First-principles data

ZrReS4, neutral Re vacancy in a sheet, 36-atom cell
functional: r2SCAN+SOC
work function φ: 5.98 eV

Ag5Pt3 in R-3m, #166
functional: HSE06
D(E) averaged from about 0.4 eV below to about 0.4 eV above EF: 0.298 states/eV per atom

NbNi2Zn3 in P4/mmm, #123, Mn replacing Ni (MnNi), substituted fraction x = 1/8
functional: PBEsol
ΔE_sub: 0.92 eV

AgAu11Nb4 in Fmm2, #42, short dopant–dopant distance
functional: PBEsol
D(E) averaged from about 0.4 eV below to about 0.4 eV above EF: 0.544 states/eV per atom
E_int of the pair (< 0 for attraction): 0.038 eV

CdI2, Br replacing I (BrI) in a sheet, substituted fraction x = 1/24
functional: HISS
CBM depth below vacuum: 3.55 eV

thortveitite-type In2O7Si2, Ga replacing In (GaIn), substituted fraction x = 1/8
functional: r2SCAN+D3(BJ)
ΔE_sub: -0.01 eV

Co2FeIn in Immm, #71
functional: r2SCAN
longitudinal sound speed in the polycrystalline material: 5.368 km/s
transverse acoustic velocity vT in polycrystalline form: 2.859 km/s
θD from the mean sound velocity: 403.3 K

Se3TeW2 in Pmm2, #25, neutral Se interstitial (Se_i), relative to the pure elements, supercell of 24 atoms
functional: HSE06
remark: doubtful: it includes the strain energy of another functional's geometry
defect formation enthalpy ΔHf: 2.85 eV